First-principles data

pretulite (scandium orthophosphate) by r2SCAN+rVV10 → highest phonon at Γ with LO-TO splitting 1208 cm⁻¹